Calculated properties

intermetallic CaTi₂Ir₂ (space group I4/mmm, #139) by SevenNet-l3i5 (machine-learned potential) => bulk modulus 121 GPa
Al₂S₂BrI (space group Pmm2, #25) by rVV10 => bulk modulus 31 GPa
intermetallic SrTiPt₂Al (space group I4̄m2, #119) by hybrid DFT (HSE06) => bulk modulus 103 GPa
NaAgCaPbCl₆ (space group R3, #146) by DFT-PBEsol => bulk modulus 31 GPa
IrRu (space group Pmma) by PET-OMAD-S (machine-learned potential) => bulk modulus 347 GPa
NaCaScF₆ (sodium calcium scandium fluoride) (space group P3, #143) by SevenNet-0 (machine-learned potential) => bulk modulus 87 GPa
intermetallic TaGaAl₂ (space group I4/mmm, #139) by hybrid DFT (HSE06) => bulk modulus 144 GPa
MgZn2In2O6 (space group R3m) by DFT-PBEsol => bulk modulus 139 GPa
intermetallic Mg₄ZnGa (space group I422, #97) by hybrid DFT (HSE06) => bulk modulus 47 GPa
La₂GeSi (space group Pmc2₁, #26) by MACE-MPA-0 (machine-learned potential) => bulk modulus 59 GPa
CuHg2InSe4 (space group Cm) by DFT-PBEsol => bulk modulus 53 GPa
HgZnSeTe (space group R3m, #160) by PET-OMat-S (machine-learned potential) => bulk modulus 41 GPa